Calculated properties

According to LDA (VWN), L12 Ni3Ge (Pm-3m) has a mean density of states in a window of roughly ±0.4 eV centred on EF of 0.687 states/eV per atom.
At the DFT (r2SCAN) level, PdFe2Cu2Ni2 (P-1) shows an average volume per atom of 12 Å³ per atom.
According to DFT (r2SCAN), N substituting for C (site 4 of 6) in Sn3Si5C6Ge2 (P1) (1 in 12) (remark: doubtful: it includes the strain energy of another functional's geometry) has a ΔE_sub of -0.6 eV.
At the r2SCAN+SOC level, neutral v_S (next to 2 Ti and 1 W) in Ti₂WMoS₈ (Pmm2, #25) (24-atom cell, from the pure elements) (remark: doubtful: it includes the strain energy of another functional's geometry) shows an energy of formation of 1.8 eV.
At the hybrid DFT (HSE06) level, the Nb₄NiAs(101) surface (P4/mcc, #124) (5.8 Å film) (remark: doubtful: it includes the strain energy of another functional's geometry) shows a surface energy γ of 2.2 J/m2.
According to DFT (r2SCAN), Mg_Au in NbAu₂ (P6/mmm, #191) (1 in 18) has a ΔE_sub of 0.0 eV.
According to vdW-DF3-opt1, Ta_Sb in famatinite-type Cu₃SbSe₄ (1 in 4) (remark: doubtful: it includes the strain energy of another functional's geometry) has a ΔE_sub of -1.0 eV.
According to PBEsol+DMFT, a sheet of V2CdBr6 (C2/m) (2 layers) (remark: not the ground state) has a maximum dynamically screened moment of a d shell in the paramagnetic state of 2.994 Bohr magnetons and a maximum instantaneous local moment of a d shell of 3.077 Bohr magnetons.
According to MACE-MPA-0 (machine-learned potential), the (11-20) surface of Al5P2AsSb2 (R3m) (8.2 Å film) has a surface energy γ of 0.5 J/m2.
According to BEEF-vdW, Pb_Ga (8-fold site) in La₂YPt₄Ga₃ (C222, #21) (1 in 9) (remark: doubtful: it includes the strain energy of another functional's geometry) has a ΔE_sub of 0.4 eV.
According to HISS, MnPtRhPd6 (Cm) (remark: not the ground state) has a total magnetic moment per atom of 0.9 Bohr magnetons per atom.
According to r2SCAN+rVV10, PdNi₂Sn₄ (C2/m, #12) has an average volume per atom of 18 Å³ per atom.
According to mBJ, Sn2ZnO3 (Pmn21) has a photon energy at which the absorption coefficient reaches 10 μm⁻¹ of 2.372 eV, a reflectance R at λ = 589 nm of 20.88 %, a 589 nm refractive index of 2.682, a k at 589 nm of 0.043, a 193 nm refractive index of 1.636 and a k at 193 nm of 0.771.
At the TM level, the (11-20) surface of SrPtTeO6 (P312) (7.9 Å film) shows a valence band maximum below the vacuum level of 5.7 eV.
At the HSE03 level, T′-La2CuO4 (I4/mmm) (remark: doubtful: the average over energy may be far from the value at the Fermi level itself, and can even change the other way) shows a mean density of states in a window of roughly ±0.4 eV centred on EF of 0.099 states/eV per atom.
According to DFT-PBEsol, Ge_Ga in niobium gallium carbide MAX phase (1 in 8) has a mean density of states in a window of roughly ±0.4 eV centred on EF of 0.409 states/eV per atom.